Simulation summary

1. Mg3CdO4 [Pmn21], (100) surface, ending in O over 2 Mg, from the bulk band edges: r2SCAN E_vac − E_CBM 3.5 eV
2. BiMnSnO6 [P42nm], (100) surface, ending in O over 2 O, BiMnSn, 2 O, O, O, 2 O, BiMnSn and 2 O, from the bulk band edges: r2SCAN E_vac − E_CBM 6.2 eV